DFT results

low-density non-crystalline InGaZnO₄ (mass density 5.24 g/cm³), Zn atom (bonded to 4 O; 3.80 Å from the defect) at interstitial H (charge +1; as a hydroxyl; nearest metals In at 2.6 Å, In at 2.7 Å, Ga at 3.0 Å, Ga at 3.1 Å and Zn at 3.1 Å) by HSE06 on r²SCAN geometries (remark: such values missed their lab check; a learned potential made the glass) => nuclear quadrupole coupling constant C_Q of ⁶⁷Zn 16.5 MHz
amorphous mixed oxide of indium, gallium and zinc in the atomic proportions 1:3:6, Zn atom (bonded to 4 O; 3.21 Å from the defect) at an O vacancy (charge 0; the missing O was bonded to 1 In and 2 Zn; nearest metals Zn at 1.6 Å, Zn at 1.7 Å, In at 1.9 Å, Zn at 3.0 Å and Zn at 3.0 Å) by LAK on r²SCAN geometries (remark: such values missed their lab check; a learned potential made the glass; the sign means little, as η is near 1) => nuclear quadrupole coupling constant C_Q of ⁶⁷Zn 20.4 MHz
amorphous InZnO_x (In/Zn = 1/3), Zn atom (bonded to 4 O at 1.97 to 2.06 Å), defect-free, quenched sample 4 by LAK on r²SCAN geometries (remark: such values missed their lab check; a learned potential made the glass) => nuclear quadrupole coupling constant C_Q of ⁶⁷Zn 36.4 MHz
amorphous In-Zn oxide (In:Zn = 1:2), Zn atom (bonded to 4 O at 1.96 to 2.00 Å) (the 3rd highest in coupling of 3 such), defect-free, quenched sample 1 by r²SCAN with semicore states (remark: such values missed their lab check; a learned potential made the glass) => nuclear quadrupole coupling constant C_Q of ⁶⁷Zn 7.8 MHz
amorphous mixed oxide of indium, gallium and zinc in the atomic proportions 1:1:4, Zn atom (bonded to 5 O; 2.48 Å from the defect) at interstitial H (charge +1; as a hydroxyl; nearest metals Zn at 2.5 Å, Zn at 2.5 Å, In at 2.6 Å, Zn at 2.7 Å and In at 2.7 Å) by HSE06 on r²SCAN geometries (remark: such values missed their lab check; a learned potential made the glass; includes a lasting rearrangement of the glass) => nuclear quadrupole coupling constant C_Q of ⁶⁷Zn -6.9 MHz